CuHgPCl (space group C2/m, No. 12)
functional: r2SCAN+rVV10
ρ: 6.66 g/cc
atomization energy per atom: 2.82 eV/atom

AlCO4 (space group P-3)
functional: r2SCAN+rVV10
ρ: 1.93 g/cc
energy above the lowest-energy combination of other phases: 88 meV atom⁻¹
atomization energy per atom: 5.82 eV/atom